DFT results

Calculations on NbAu<sub>3</sub>Se<sub>2</sub>S<sub>2</sub> in Cmm2, No. 35 with PBE yield a m<sub>h</sub>* (harmonic average over directions) of 0.480 mₑ, a Voigt–Reuss–Hill shear modulus of 17.91 GPa, a VRH Young's modulus of 45.60 GPa and a highest phonon frequency at q = 0 for the cell used in the calculation of 361.2 1/cm.

With PBE+D3(BJ), we obtain for a sheet of SnZnSe2 in R3m (2 layers) a m<sub>h</sub>* (harmonic average over directions) of 1.028 mₑ.

With PBE, we obtain for ordered LaAl<sub>0.5</sub>Ga<sub>0.5</sub>O<sub>3</sub> in C2/m, No. 12 (remark: doubtful) a m<sub>h</sub>* (harmonic average over directions) of 1.528 mₑ.

With r2SCAN, we obtain for ordered ZnSnAs<sub>1.5</sub>P<sub>0.5</sub> in C2, No. 5 a m<sub>h</sub>* (harmonic average over directions) of 0.105 mₑ, a highest phonon frequency at q = 0 for the cell used in the calculation of 322.3 1/cm and a mixing energy relative to ZnSnAs<sub>2</sub> and ZnSnP<sub>2</sub> in the I-42d structure of 2.253 meV per atom.

Calculations on CuIrRbCs<sub>3</sub>C<sub>4</sub> in P3m1, No. 156 with PBEsol yield a m<sub>h</sub>* (harmonic average over directions) of 0.588 mₑ and a mixing energy relative to Rb<sub>4</sub>IrCuC<sub>4</sub> and Cs<sub>4</sub>IrCuC<sub>4</sub> in the P-3m1 structure of 4.150 meV per atom.

Calculations on WSeTe in P6<sub>3</sub>mc, No. 186 with rev-vdW-DF2 yield a m<sub>h</sub>* (harmonic average over directions) of 1.034 mₑ.

Calculations on SnHfO<sub>4</sub> in P-4m2, No. 115 with PBEsol yield a m<sub>h</sub>* (harmonic average over directions) of 1.707 mₑ and a highest phonon frequency at q = 0 for the cell used in the calculation of 731.4 1/cm.

With LDA, we obtain for HfSSe in P3m1, No. 156 a m<sub>h</sub>* (harmonic average over directions) of 0.262 mₑ.

Calculations on PbCsI<sub>2</sub>Br perovskite in P4/mmm, No. 123 with r2SCAN yield a m<sub>h</sub>* (harmonic average over directions) of 0.159 mₑ.

With PBEsol, we obtain for SnPtS4 in P2/m a m<sub>h</sub>* (harmonic average over directions) of 0.459 mₑ.

With PBE, we obtain for KNaSb2O6 in R3 (remark: doubtful) a m<sub>h</sub>* (harmonic average over directions) of 5.021 mₑ.

With PBEsol, we obtain for Al<sub>4</sub>ScYN<sub>6</sub> in Pm, No. 6 a m<sub>h</sub>* (harmonic average over directions) of 0.433 mₑ and a mixing energy relative to YSc<sub>5</sub>N<sub>6</sub> and YAl<sub>5</sub>N<sub>6</sub> in the P2/m structure of 82.50 meV per atom.

With rSCAN, we obtain for Hf<sub>3</sub>SSe<sub>5</sub> in R3, No. 146 a m<sub>h</sub>* (harmonic average over directions) of 0.346 mₑ.

Calculations on HfSiC<sub>2</sub> in R3m, No. 160 with r2SCAN (remark: doubtful) yield a m<sub>h</sub>* (harmonic average over directions) of 1.138 mₑ.

Calculations on an atomically thin sheet of SnSSe in C2/m, No. 12 (3L) with r²SCAN+D3(BJ) yield a m<sub>h</sub>* (harmonic average over directions) of 0.615 mₑ.

With r²SCAN+rVV10, we obtain for a sheet of SnSb2Se2Te2 in R3m (1 layer) a m<sub>h</sub>* (harmonic average over directions) of 0.296 mₑ.

Calculations on Zn<sub>4</sub>CdMgO<sub>6</sub> in Cm, No. 8 with PBEsol+U yield a m<sub>h</sub>* (harmonic average over directions) of 0.660 mₑ.

With rVV10, we obtain for a sheet of Ga4Se3S in Cm (2 layers) a m<sub>h</sub>* (harmonic average over directions) of 1.965 mₑ.

Calculations on In<sub>2</sub>AlSrLiP<sub>4</sub> in P-42m, No. 111 with PBEsol (remark: doubtful) yield a m<sub>h</sub>* (harmonic average over directions) of 0.924 mₑ.

With PBE+D3(BJ), we obtain for ordered Mg<sub>0.5</sub>Cd<sub>0.25</sub>Zn<sub>0.25</sub>O in R-3m, No. 166 (remark: doubtful) a m<sub>h</sub>* (harmonic average over directions) of 1.159 mₑ.

With PBEsol, we obtain for AlY<sub>3</sub>O<sub>6</sub> in R3, No. 146 (remark: doubtful) a m<sub>h</sub>* (harmonic average over directions) of 2.121 mₑ.

Calculations on cubic antiperovskite Ca<sub>3</sub>NP with r²SCAN+rVV10 yield a m<sub>h</sub>* (harmonic average over directions) of 0.285 mₑ, a Voigt–Reuss–Hill shear modulus of 57.29 GPa, a VRH Young's modulus of 133.9 GPa, an elastic constant C<sub>11</sub> of 161.5 GPa, an elastic constant C<sub>12</sub> of 20.40 GPa and an elastic constant C<sub>44</sub> of 49.83 GPa.

With PBEsol, we obtain for ordered CdAs<sub>1.5</sub>P<sub>0.5</sub> in C2, No. 5 (remark: doubtful) a m<sub>h</sub>* (harmonic average over directions) of 0.181 mₑ.

With PBE, we obtain for Al2Ga4P3As3 in P1 a m<sub>h</sub>* (harmonic average over directions) of 0.172 mₑ.